r²SCAN+rVV10 gives amorphous Hf79Ti12Zr9 oxide (remark: a learned potential made the glass) a Cahill-Pohl minimum thermal conductivity at 300 K of 0.96 W/(m K), a Cahill-Pohl minimum thermal conductivity at high temperature of 1.1 W/(m K), a longitudinal speed of sound of 4.96 km/s and a transverse speed of sound of 2.59 km/s.

r²SCAN+rVV10 predicts that amorphous GaAsTeSe (atomic ratio Ga:As:Te:Se = 12:33:24:31) (remark: a learned potential made the glass) has a harmonic heat capacity (500 K) of 0.278 J/(g K) and a harmonic heat capacity (600 K) of 0.280 J/(g K).